First-principles data

Q: What does LAK on r2SCAN geometries give for an O atom (bonded to 2 In and 1 Zn at 1.93 to 2.22 Å) in amorphous In-Zn-O with In:Zn = 1:2 (defect-free, melt-quenched sample 5) (remark: such values missed their lab check; a learned potential made the glass)?
A: The NQCC C_Q for ¹⁷O is 5.20 MHz.

Task: estimate the r2SCAN result for a Zn atom (bonded to 4 O and 1 H; to 5 O without the defect; 1.86 Å from the defect) at an O vacancy holding one H (charge +1; as H on metal; the missing O was bonded to 2 Ga and 1 Zn; nearest metals Ga at 1.7 Å, Zn at 2.1 Å, Ga at 2.8 Å, Zn at 2.9 Å and In at 3.4 Å) in amorphous indium gallium zinc oxide with an atomic ratio of In:Ga:Zn = 2:1:2 (remark: not checked against measurements; a learned potential made the glass; includes a lasting rearrangement of the glass; without the cell's charged background, about 0.2 eV higher per unit of positive charge; with the core hole its sign may differ).
Answer: Zn 1s BE shift (initial state only) vs. mean Zn BE of the defect-free film 0.40 eV and Zn 1s BE shift (initial state only, same atom, defective minus pristine) 0.59 eV

Q: What does HSE06 ΔSCF on r2SCAN+rVV10 geometries give for a surface Hf atom (bonded to 6 O, and to F of the adsorbate; 1.3 Å below the adsorbate-free surface's top heavy atom; one of 4 alike) beside the adsorbed product of the step WF6 → WF5* + F* on bare monoclinic HfO2(-111) (coverage 0.76 per nm²) (remark: its lab check passed, but had no case like this; the product may have lower forms; less sure for a transition metal in a compound)?
A: The Hf 4f7/2 relative binding energy (substrate line set to zero) is 0.19 eV.

Task: estimate the HSE06 on r2SCAN geometries result for an In atom (bonded to 6 O; 2.88 Å from the defect) at interstitial H (charge +1; as a hydroxyl; nearest metals Zn at 2.4 Å, In at 2.6 Å, Zn at 2.8 Å, In at 2.9 Å and In at 2.9 Å) in amorphous In-Zn-O with In:Zn = 2:1 (remark: such values missed their lab check, which had only other elements; a learned potential made the glass).
Answer: ¹¹⁵In NMR quadrupolar coupling parameter C_Q 332 MHz

Task: estimate the PBEsol on r2SCAN+rVV10 geometries result for anatase TiO2 with 2 Y for Ti and 1 O vacancy in 24 formula units (lowest arrangement found, stress-free, space group Pm, the ideal anatase cell's axes a ≤ b) (remark: not checked against measurements).
Answer: mean Born dynamical charge of titanium in the a direction 6.10 e, mean Born charge of titanium in the b direction 6.33 e, mean titanium Born dynamical charge along c 5.51 e, mean Born dynamical charge of yttrium in the a direction 3.47 e, mean Born charge of yttrium in the b direction 4.53 e and mean yttrium Born dynamical charge along c 4.26 e

Task: estimate the HSE06 ΔSCF on r2SCAN+rVV10 geometries result for a surface Al atom (bonded to 3 O, and to F of the adsorbate; 0.3 Å above the adsorbate-free surface's top heavy atom; Al-O 1.71 to 1.74 Å, Al-adsorbate F 1.78 Å) beside intact adsorbed SF4 on clean α-Al2O3(0001) surface (coverage = 0.73/nm2) (remark: its lab check passed, but had no case like this; partly dissociated, with a bond stretched by over 18%; its calibration, in a metal, may not carry over; at best metastable, as a reacted form is lower).
Answer: Al 2p3/2 BE (vs. E_vac of the adsorbate-free surface, one-point calibration to experiment) 78.59 eV

Task: estimate the r2SCAN on HSE06 geometries result for Rh at the Zr position in baddeleyite (zirconia) (charge 0, spin 1/2, about C1 symmetry, nucleus: Zr with 7 O at 2.07 to 2.27 Å, 3.61 Å from the atom with the most spin) (remark: not checked against measurements).
Answer: e²qQ/h (⁹¹Zr) -20.6 MHz

Task: estimate the r2SCAN+rVV10 result for a surface Mo atom (bonded to 10 Mo, and to Hf of the adsorbate; 0.1 Å below the adsorbate-free surface's top heavy atom) beside intact adsorbed Hf(OiPr)4 on bare (110)-oriented molybdenum surface (coverage = 0.65/nm2).
Answer: min. Mo-Mo bond distance 2.62 Å, longest Mo-Mo bond distance 3.28 Å and surface–adsorbate Mo–Hf bond length 2.83 Å

Q: What does HSE06 give for Al-doped tetragonal (P42/nmc) Hf0.25Zr0.75O2 with Al on 6.25% of cation sites and compensating vacancies on 1.56% of O sites (stress-free, Zr23Hf7Al2O63 SQS supercell, one configuration) (remark: not checked against measurements)?
A: The computed electronic band gap (counting any defect levels) is 5.51 eV.

Q: What does PBEsol on HSE06 geometries give for Re at the Zn position in wurtzite zinc oxide (charge +2, spin 3/2, about Cs symmetry, nucleus: Zn with 4 O at 1.94 to 1.99 Å, 3.55 Å from the atom with the most spin, mean of 2 alike) (remark: another electronic state than HSE06's; the isotropic part lacks core polarization)?
A: The isotropic part of the zinc-67 hyperfine coupling is 13.1 MHz and the b(⁶⁷Zn) (hyperfine convention A∥ = a + 2b) is 0.51 MHz.

Q: What does BEEF-vdW on rev-vdW-DF2 geometries give for an ordered monolayer of the thiol C7H8S (R-SH → RS* + ½ H2, R = benzyl) on bare (111)-oriented platinum surface (coverage 4.28 molecules nm⁻², 2 per surface cell) (remark: not checked against measurements)?
A: The grafting energy per molecule from the vapour onto the ungrafted surface (favourable when negative) is -1.25 eV and the surface work function prior to functionalisation is 5.92 eV.

Q: What does HSE06-D3(BJ)//r2SCAN+rVV10 with a ωB97M-V cluster correction give for the reaction SiH3CH3(g) → SiH3* + CH3* (dissociative adsorption; SiH3 goes to the Sn atom and CH3 to the Ge atom) at the two atoms of one dimer (bare Ge and bare Sn) on 2×1-reconstructed Ge(001), otherwise H-terminated (slab model with a 2.56 nm² lateral cell) (remark: not checked against measurements)?
A: The E_ads before reaction (negative = bound) is -0.59 eV.

Task: estimate the r2SCAN with semicore states result for an In atom (bonded to 6 O at 2.05 to 2.65 Å) in amorphous In-Ga-O with In:Ga = 1:5 (defect-free, melt-quenched sample 5) (remark: such values missed their lab check, which had only other elements; a learned potential made the glass).
Answer: ¹¹⁵In NMR quadrupolar coupling parameter C_Q 420 MHz

Q: What does transition-state theory on PBEsol give for a single Y adatom supported on a WS2 monolayer sheet (remark: the same calculation in r2SCAN+rVV10 missed its lab check on barriers; assumes that the spin changes freely along the path; the prefactor is assumed, and may be tenfold off)?
A: The adatom hop rate per path along the easy diffusion direction at 25 °C is 2300 s⁻¹, the adatom hop rate per path along the easy diffusion direction at 100 °C is 230000 s⁻¹, the adatom hop rate per path along the easy diffusion direction at 250 °C is 4.6e+07 s⁻¹ and the adatom hop rate per path along the easy diffusion direction at 400 °C is 9.3e+08 s⁻¹.

Task: estimate the binary-encounter-Bethe (BEB) theory on G0W0 levels//ωB97X-D3(BJ) result for gaseous TeMe (name: methyltellurium) (remark: not checked against measurements).
Answer: Maxwellian-averaged ionization rate coefficient at an electron temperature of 2 eV 8.4e-16 m³/s, Maxwellian-averaged ionization rate coefficient at an electron temperature of 3 eV 4.7e-15 m³/s, Maxwellian-averaged ionization rate coefficient at an electron temperature of 5 eV 2.2e-14 m³/s and Maxwellian-averaged ionization rate coefficient at an electron temperature of 10 eV 8.7e-14 m³/s

Q: What does r2SCAN + T-matrix and Boltzmann transport give for P at the Se position in zinc-blende ZnSe (charge -1, defect conc. 1E20 cm-3, w/o free-carrier scattering) (remark: this method missed its lab check on dopants that give free carriers)?
A: The lattice thermal conductivity at 300 K with defect scattering from the mass difference only is 17.2 W m-1 K-1.